Computed values

According to r2SCAN meta-GGA, Pd5Cu3 [P4/mmm] has a density of 10.96 g/cm³, an average nearest-neighbor distance of 2.615 angstrom, a cell parameter a of 2.742 angstrom, a c of 14.56 angstrom and a mean distance between the palladium site and the 12 closest atoms of 2.706 angstrom.

According to DFT (PBEsol), Fe7InCN [P4/nmm] has a density of 8.384 g/cm³, an average nearest-neighbor distance of 2.021 angstrom, a cell parameter a of 5.303 angstrom and a c of 7.491 angstrom.

According to r2SCAN meta-GGA, L12 Ni3Sn [Pm-3m] (-2.4% uniaxial strain along [001]) has a density of 9.795 g/cm³, an average nearest-neighbor distance of 2.591 angstrom, a minimum first-shell distance around Sn of 2.591 angstrom, a largest Sn–ligand distance in the first coordination shell of 2.634 angstrom and an average strain perpendicular to the loading direction of 0.892 %.

According to HSE06 hybrid DFT, PbCa3O4 [Pm-3m] has a density of 5.407 g/cm³, an average nearest-neighbor distance of 2.468 angstrom, a cell parameter a of 4.935 angstrom and a mean distance between the lead site and the 6 closest atoms of 2.468 angstrom.

At the r2SCAN meta-GGA level, ZrFePt4 [F-43m] shows a density of 15.31 g/cm³, an average nearest-neighbor distance of 2.754 angstrom, a cell parameter a of 7.383 angstrom and a mean distance between the platinum site and the 6 closest atoms of 2.610 angstrom.

At the r2SCAN meta-GGA level, Cd2PbS3 [P-3m1] shows a density of 6.565 g/cm³, an average nearest-neighbor distance of 2.779 angstrom, a cell parameter a of 3.972 angstrom, a c of 9.776 angstrom and a mean distance between the cadmium site and the 6 closest atoms of 2.751 angstrom.

At the DFT (PBEsol) level, Co6Ni2AgAl6 [Fmmm] shows a density of 6.871 g/cm³, an average nearest-neighbor distance of 2.445 angstrom, a cell parameter a of 3.925 angstrom, a b-axis lattice constant of 11.79 angstrom, a c of 15.47 angstrom and a mean distance between the nickel site and the 14 closest atoms of 2.714 angstrom.

At the r2SCAN meta-GGA level, BaLa2CdS5 [I4/mcm] shows a density of 4.942 g/cm³, an average nearest-neighbor distance of 2.710 angstrom, a cell parameter a of 8.033 angstrom, a c of 14.32 angstrom and a mean distance between the cadmium site and the 4 closest atoms of 2.464 angstrom.

According to r2SCAN meta-GGA, NbAg5 [P4/mmm] has a density of 10.12 g/cm³, an average nearest-neighbor distance of 2.837 angstrom, a cell parameter a of 2.837 angstrom, a c of 12.88 angstrom and a mean distance between the niobium site and the 12 closest atoms of 2.930 angstrom.

According to rev-vdW-DF2, Cu2CrSe4 [C2] has a density of 5.533 g/cm³ and an average nearest-neighbor distance of 2.308 angstrom.

According to r2SCAN+rVV10, C5As4 [R3c] (at 2 GPa) has a density of 4.965 g/cm³, an average nearest-neighbor distance of 1.659 angstrom, a minimum first-shell distance around As of 1.790 angstrom, a largest As–ligand distance in the first coordination shell of 1.866 angstrom and a change in cell volume of -39.65 %.

At the r2SCAN meta-GGA level, Ti2Pd2GeSi [Pmc2_1] shows a density of 7.509 g/cm³, an average nearest-neighbor distance of 2.490 angstrom, a cell parameter a of 3.801 angstrom, a b-axis lattice constant of 7.476 angstrom, a c of 6.370 angstrom and a mean distance between the titanium site and the 13 closest atoms of 2.913 angstrom.

At the DFT (PBEsol) level, ScMn6Al2Ge4 [P-6m2] (alternating spin-up and spin-down (10-11) planes) shows a density of 6.897 g/cm³ and an average nearest-neighbor distance of 2.502 angstrom.

According to DFT (PBEsol), InGaBi2 [Amm2] has a density of 7.236 g/cm³, an average nearest-neighbor distance of 2.787 angstrom, a cell parameter a of 9.222 angstrom, a b-axis lattice constant of 9.199 angstrom and a c of 13.04 angstrom.

According to rVV10, MnMoS4Cl [P4/nmm] has a density of 2.989 g/cm³, an average nearest-neighbor distance of 2.219 angstrom, a cell parameter a of 8.030 angstrom, a c of 5.420 angstrom and a mean distance between the manganese site and the 5 closest atoms of 2.351 angstrom.

At the r2SCAN meta-GGA level, MgFeIrSn [F-43m] shows a density of 10.30 g/cm³, an average nearest-neighbor distance of 2.736 angstrom, a cell parameter a of 6.318 angstrom and a mean distance between the iron site and the 8 closest atoms of 2.736 angstrom.

According to DFT (PBEsol), UPt4Cd [F-43m] (remark: not the ground state) has a density of 17.81 g/cm³, an average nearest-neighbor distance of 2.796 angstrom, a cell parameter a of 7.499 angstrom and a mean distance between the cadmium site and the 16 closest atoms of 3.143 angstrom.

At the HSE06 hybrid DFT level, MgCd2ZnTe4 [R3m] (R3m order with 20% unlike pairs) shows a density of 5.143 g/cm³, an average nearest-neighbor distance of 2.761 angstrom, a cell parameter a of 4.544 angstrom and a c of 89.36 angstrom.

According to r2SCAN meta-GGA, Pt2Au [Fd-3m] has a density of 19.07 g/cm³, an average nearest-neighbor distance of 2.776 angstrom, a cell parameter a of 7.424 angstrom and a mean distance between the gold site and the 16 closest atoms of 3.112 angstrom.

According to r2SCAN meta-GGA, Ag5Si [P-62m] has a density of 9.331 g/cm³, an average nearest-neighbor distance of 2.838 angstrom, a cell parameter a of 4.995 angstrom, a c of 4.673 angstrom and a mean distance between the silver site and the 12 closest atoms of 2.879 angstrom.

According to DFT (PBEsol), TaSnSi4CGe5 [R3] has a density of 5.719 g/cm³, an average nearest-neighbor distance of 2.228 angstrom, a cell parameter a of 5.857 angstrom, a c of 23.08 angstrom and a mean distance between the tantalum site and the 4 closest atoms of 2.568 angstrom.

According to r2SCAN meta-GGA, Fe4Ir2GaSi [P-4m2] has a density of 11.64 g/cm³, an average nearest-neighbor distance of 2.520 angstrom, a cell parameter a of 4.137 angstrom, a c of 5.882 angstrom and a mean distance between the silicon site and the 8 closest atoms of 2.512 angstrom.

According to r2SCAN+D3(BJ), AgTeO3 [C2/m] has a density of 5.857 g/cm³, an average nearest-neighbor distance of 1.925 angstrom, a cell parameter a of 6.291 angstrom, a b-axis lattice constant of 7.650 angstrom, a c of 7.295 angstrom and a conventional unit cell angle β of 113.7 degrees.

According to r2SCAN meta-GGA, CaIrCoSi2 [F222] (F222 atomic arrangement) has a density of 7.294 g/cm³, an average nearest-neighbor distance of 2.452 angstrom, a cell parameter a of 5.624 angstrom, a b-axis lattice constant of 9.950 angstrom and a c of 16.96 angstrom.

At the HSE06 hybrid DFT level, Rb2CdGeSe4 [I-4] shows a density of 4.226 g/cm³, an average nearest-neighbor distance of 2.688 angstrom, a cell parameter a of 7.706 angstrom, a c of 8.893 angstrom and a mean first-shell distance at the Rb site of 3.610 angstrom.

According to DFT (PBEsol), ScMnH5 [C2/c] has a density of 3.655 g/cm³, an average nearest-neighbor distance of 1.658 angstrom, a cell parameter a of 5.047 angstrom, a b-axis lattice constant of 6.285 angstrom, a c of 6.016 angstrom and a conventional unit cell angle β of 91.54 degrees.

At the r2SCAN meta-GGA level, BaCuAs [I4_1md] shows a density of 6.131 g/cm³, an average nearest-neighbor distance of 2.782 angstrom, a cell parameter a of 4.464 angstrom, a c of 14.99 angstrom and a mean distance between the barium site and the 12 closest atoms of 3.380 angstrom.

According to DFT (PBEsol), NaZn2AlSe4 [P1] has a density of 4.255 g/cm³, an average nearest-neighbor distance of 2.433 angstrom, a cell parameter a of 6.878 angstrom, a b-axis lattice constant of 7.058 angstrom and a c of 8.411 angstrom.

At the r2SCAN meta-GGA level, Ba2RuHgO6 [Fm-3m] shows a density of 7.549 g/cm³, an average nearest-neighbor distance of 2.162 angstrom, a cell parameter a of 8.395 angstrom and a mean distance between the mercury site and the 6 closest atoms of 2.285 angstrom.

At the DFT (PBEsol) level, AuAg2Se2 [C2/m] shows a density of 8.582 g/cm³, an average nearest-neighbor distance of 2.514 angstrom, a cell parameter a of 12.40 angstrom, a b-axis lattice constant of 4.980 angstrom, a c of 7.808 angstrom and a conventional unit cell angle β of 113.7 degrees.

According to HSE06 hybrid DFT, Pb2Zn2SSe3 [R3m] has a density of 5.829 g/cm³, an average nearest-neighbor distance of 2.594 angstrom, a cell parameter a of 4.045 angstrom, a c of 49.09 angstrom and a mean distance between the zinc site and the 4 closest atoms of 2.467 angstrom.

According to DFT (PBEsol), Rh2Pt7 [Fmmm] has a density of 19.73 g/cm³, an average nearest-neighbor distance of 2.718 angstrom, a cell parameter a of 3.885 angstrom, a b-axis lattice constant of 11.66 angstrom, a c of 11.68 angstrom and a mean distance between the rhodium site and the 12 closest atoms of 2.734 angstrom.